Calculations on VPd9Zn2 [P4/mmm] with r2SCAN yield a plasma frequency of 3.35 eV, a root mean square (RMS) electron velocity on the Fermi surface of 2.76 ×10⁵ m/s, a product of resistivity and mean free path of 14.1 ×10⁻¹⁶ Ω m², a minimum unscreened plasma frequency of 1.99 eV, a largest principal plasma frequency of 3.85 eV and a ρλ product along the best axis of 11.1 ×10⁻¹⁶ Ω m².
With r2SCAN, we obtain for B2Mn5NbSc2 [P4/mbm, No. 127] a plasma frequency of 3.15 eV, a root mean square (RMS) electron velocity on the Fermi surface of 3.11 ×10⁵ m/s, a product of resistivity and mean free path of 17.7 ×10⁻¹⁶ Ω m², a minimum unscreened plasma frequency of 1.76 eV, a largest principal plasma frequency of 4.84 eV and a ρλ product along the best axis of 8.03 ×10⁻¹⁶ Ω m².